Simulation summary

harmonic transition-state theory on optB88-vdW//rev-vdW-DF2 predicts that the reaction Ir(EtCp)(cod)* → Ir(cyclo[CCH2CH2CHCHCH2CH2CH])(EtCp)* + H* on Ir(111) precovered with 0.6 (EtCp) per nm² (1.61 nm² cell, cod: 1,5-cyclooctadiene) (remark: the same calculation in rev-vdW-DF2 missed its lab check on clean surfaces' barriers; may be too fast, as any rise to the separated fragments isn't counted) has a base-10 logarithm of the forward reaction rate constant in s⁻¹ at 200 °C of 7.1, a base-10 logarithm of the forward reaction rate constant in s⁻¹ at 300 °C of 8.1 and a base-10 logarithm of the forward reaction rate constant in s⁻¹ at 400 °C of 8.8. PBE0-D3(BJ) gives the gas-phase reaction InMe2(OiPr) → InHMe2 + Me2CO an absolute wavenumber of the transition state's imaginary normal mode of 584 cm⁻¹, a length of the C-H bond being cleaved at the first-order saddle point of 1.750 Å, a length of the In-O bond being cleaved at the first-order saddle point of 2.271 Å and a d_TS(In-H), forming bond of 1.868 Å. r²SCAN gives one additional H atom incorporated in an amorphous MoN matrix (one simulation box, in the deepest energy well, surrounded by Mo at 1.84, 1.94 and 2.24 Å) (remark: a learned potential made the glass) a frequency of the lowest of three localized H vibrations with the host held fixed of 531 cm⁻¹, a ν_2 of H (fixed host, ν_1 ≤ ν_2 ≤ ν_3) of 923 cm⁻¹ and a vibrational frequency ν_max of H (highest of 3 modes, fixed host) of 1489 cm⁻¹. RPBE ΔSCF on r2SCAN+rVV10 geometries predicts that an O atom (bonded to Mo, and to Al and 2 Ru of the surface) of intact adsorbed MoOCl4 on clean RuAl(110) surface (surface coverage 1.00 nm⁻²) (remark: its lab check passed, but had no case like this; at best metastable, as a reacted form is lower) has a BE(O 1s) relative to the Fermi edge with single-line experimental calibration of 531.16 eV. CCSD(T)//ωB97X-D3(BJ) gives the gas-phase dissociative electron attachment e⁻ + SnMe(OH)3 → SnMe(OH)2 + OH⁻ (remark: not checked against measurements) a thermochemical onset at 0 K of 2.25 eV. LDA gives rutile TiO2 with 4 Al for Ti and 2 O vacancies in 12 formula units (lowest arrangement found, stress-free, space group Pmma, the ideal rutile cell's axes a ≤ b, single domain at 0 K and fixed strain) (remark: the same calculation in r2SCAN+rVV10 missed its lab check; undoped rutile TiO2 comes out much too soft) an isotropic average of the static dielectric tensor of 28.4, a static dielectric constant along a of 21.5, a static κ along the b axis of 21.5 and a static dielectric tensor component ε_cc of 42.3. r2SCAN ΔSCF on r2SCAN+rVV10 geometries predicts that an O atom (in CO; bonded to C) of reacted tricarbonyl(1,3-cyclohexadiene)ruthenium (split into C8H8O2Ru (on Ru) and CO (on Ru)) on pristine ruthenium (0001) substrate (surface coverage 0.99 nm⁻²) (remark: not checked against measurements; other products may be lower) has a core-level O 1s binding-energy shift (relative to O bonded to C in gaseous Ru(chd)(CO)3, after adding the adsorbate-free surface's work function) of -3.82 eV, an initial-state part of the O 1s shift (relative to O bonded to C in gaseous Ru(chd)(CO)3, after adding the adsorbate-free surface's work function) of -0.64 eV and a final-state (screening) part of the O 1s shift (relative to O bonded to C in gaseous Ru(chd)(CO)3, after adding the adsorbate-free surface's work function) of -3.18 eV. HSE06 predicts that lutetium-doped ZrO2 in the polar Pca2_1 phase, Lu on 18.8% of cation sites with compensating V_O on 4.69% of O sites (no applied stress, one SQS realization with cell contents Zr26Lu6O61) (remark: not checked against measurements; the polar phase is strongly distorted) has an a-axis lattice constant of 5.232 Å, a unit-cell dimension along the b axis of 5.117 Å and a c-axis lattice constant of 5.136 Å. transition-state theory on ωB97M(2)//PBE0-D3(BJ) gives the gas-phase reaction In(OMe)3 + NH3 → In(NH2)(OMe)2 + MeOH (remark: not checked against measurements; the saddle lies below the separated products; the reactants first form a complex; the barrier from the reactants' complex may be much higher) a common logarithm of the pseudo-unimolecular rate constant in s⁻¹ at 200 °C with the co-reactant at 100 Pa of 6.7, a common logarithm of the pseudo-unimolecular rate constant in s⁻¹ at 300 °C with the co-reactant at 100 Pa of 6.0 and a common logarithm of the pseudo-unimolecular rate constant in s⁻¹ at 400 °C with the co-reactant at 100 Pa of 5.5. LAK on r2SCAN geometries predicts that an O atom (bonded to 3 Ga at 1.90 to 1.97 Å) in amorphous InGaZnO4 of low density (4.75 g/cm³) (defect-free, quenched sample 1) (remark: such values missed their lab check; a learned potential made the glass) has a ¹⁷O NMR quadrupolar coupling parameter C_Q of 4.81 MHz. DD-r2SCAN gives the Hg_Si defect in β-trisilicon tetranitride (M_tot = 2 μ_B at q = 0, M_tot = 1 μ_B at q = -1) (remark: from an extrapolated curve; such barriers missed their lab check, and real ones can be far lower) a ΔE_b for hole capture, q = -1 (classical, from potential energy curves along the configuration coordinate) of 0.35 eV. harmonic transition-state theory on optB88-vdW//rev-vdW-DF2 predicts that the reaction MoCp(CO)2(NO)* → Mo(CO)2(NO)* + (Cp)* on Mo(110) precovered with 11.4 H per nm² (1.75 nm² cell) (remark: the same calculation in rev-vdW-DF2 missed its lab check on clean surfaces' barriers; an adsorbed state may be short-lived; DFT didn't follow the whole path; may be too fast, as any rise to the separated fragments isn't counted) has a base-10 logarithm of the forward reaction rate constant in s⁻¹ at 200 °C of -31.3, a base-10 logarithm of the forward reaction rate constant in s⁻¹ at 300 °C of -23.5 and a base-10 logarithm of the forward reaction rate constant in s⁻¹ at 400 °C of -17.9. r2SCAN+rVV10 predicts that an F atom (bonded to Si of the surface) of reacted F2 (split into F (on Si) and CH3F (with CH3 from the slab, with no bond to the surface)) on α-cristobalite SiO2 (101) with a trimethylsiloxy grafting density of 2.4 nm⁻² and a surface OH density of 2.4 nm⁻² (surface coverage 0.61 nm⁻²) (remark: one of several forms of this termination; other products may be lower) has an adsorbate–surface F–Si bond length of 1.60 Å and a z coordinate relative to the highest non-hydrogen atom of the slab without adsorbate of -0.2 Å. CCSD(T)//ωB97X-D3(BJ) gives the splitting of a free CuFCl molecule into neutral CuF and Cl fragments (remark: not checked against measurements) an energy required to break the bond at T = 0 K of 2.84 eV. ωB97M-V//ωB97X-D3(BJ) gives the gas-phase reaction Hf(CH3)2Cp2 + SiH3OH → Hf(OSiH3)(CH3)2Cp + CpH (second reactant: a molecular model of a lone silanol, in its smallest model; surface modeled: silica) (remark: not checked against measurements; part of the path wasn't followed, so the barrier may be higher) a ΔH‡(298 K) relative to separated reactants on the singlet surface of 68.1 kJ mol⁻¹. harmonic transition-state theory on optB88-vdW//rev-vdW-DF2 predicts that the reaction of adsorbed RhCl3 with adsorbed AlH2 to form adsorbed AlH2Cl and RhCl2 on Rh(111) (remark: the same calculation in rev-vdW-DF2 missed its lab check on barriers; a bond is so stretched that an adsorbate may be little more than its pieces; only an estimate, as no saddle converged) has a log10 of the forward rate constant in site⁻¹ s⁻¹ at 200 °C and unit coverages of 11.3, a log10 of the forward rate constant in site⁻¹ s⁻¹ at 300 °C and unit coverages of 11.5, a log10 of the forward rate constant in site⁻¹ s⁻¹ at 400 °C and unit coverages of 11.6 and a base-10 logarithm of the per-site reverse rate constant in s⁻¹ at 300 °C and unit coverages of 4.0. scalar-relativistic MP2 predicts that the isolated neutral Ar–Zr diatomic system (head-on approach along the lowest potential curve found, at the stated c.m. energy) (remark: not checked against measurements) has a turning-point distance for a collision energy of 1 eV of 2.331 Å, a turning-point distance for a collision energy of 3 eV of 2.015 Å, a turning-point distance for a collision energy of 10 eV of 1.693 Å, a turning-point distance for a collision energy of 30 eV of 1.390 Å, a turning-point distance for a collision energy of 100 eV of 1.072 Å and a turning-point distance for a collision energy of 300 eV of 0.809 Å. scalar-relativistic MP2 gives the isolated neutral Kr–Os diatomic system (lowest-energy state found, with respect to the isolated atoms) (remark: not checked against measurements; lacks spin-orbit coupling, which matters here) an E_int at R = 3.25 Å of 0.076 eV. r2SCAN on r2SCAN+rVV10 geometries predicts that an O atom (in C4H8O; bonded to C, and to 3 Ti of the surface) of reacted butanal (turned into C4H9O2 (with OH from the slab, on Ti)) on O-terminated TiN(111) (1 ML of O on the sites of the next N layer, with H on one third of the O atoms) (surface coverage 1.08 nm⁻²) (remark: an idealized termination; other products may be lower) has an O Bader charge (ground state) of -1.22 e, a final-state Bader charge of O, including the core-hole charge of -0.77 e and an adsorbate Bader electron gain in the core-hole state (overstates charge transfer) of 0.45. transition-state theory on PBE0-D3(BJ) on r2SCAN+rVV10 geometries predicts that one NH3 molecule in OSG network (SiCOH) of composition Si32C16O48H32 whose bridging units are 25% CH2 (remark: not checked against measurements; the glass is a bond-switching model; may hold only below about 10^4 Pa; uncertain by an order of magnitude or more; a real film may be far more permeable; in some cells a lower path may be missing, or the top is approximate, as no saddle converged, or what the saddle joins is unconfirmed) has a log10 permeability in mol/(m s Pa) at 25 °C (dilute-gas limit, median of 5 cells) of -21.2. HSE06 gives a vacancy of Hf in monoclinic HfO2 (space group P21/c) (net spin 1 μB at charge +1 and 0 μB at charge 0) (remark: the same atoms are lower as another defect) a mass-weighted lattice relaxation ΔQ between the +1 and 0 charge states of 3.16 amu^½ Å and a peak atomic displacement for the +1/0 charge-state pair of 0.20 Å. r²SCAN gives the C_N–Si_Al pair in w-aluminium nitride (charge 0, atom: Al with 3 N at 1.90 to 1.91 Å and 1 C at 1.93 Å, 1.9 Å from the defect) a net Bader charge on Al in the ground state of 2.37 e and a shift in the QTAIM atomic charge of Al from its value in the defect-free crystal of -0.03 e. CCSD(T)//PBE0-D3(BJ) predicts that the gas-phase reaction ZrCl3(NHMe) → ZrHCl3 + HN=CH2 (remark: not checked against measurements) has a ΔH(298 K) of reaction of 235.3 kJ mol⁻¹. optB88-vdW on rev-vdW-DF2 geometries gives an ordered monolayer of the carboxylic acid C13H26O2 (R-COOH → RCOO* + H*, R = dodecyl, H* on a surface anion) on pristine Cu2O(111) (areal density 4.84 nm⁻², 3-molecule supercell) (remark: not checked against measurements; a non-stoichiometric surface may be more stable; not every molecule is bonded to the surface; protons moved, so the layer isn't quite the equation's product; includes a rearrangement of the surface) a grafting energy per molecule from the vapour onto the ungrafted surface (favourable when negative) of -2.75 eV.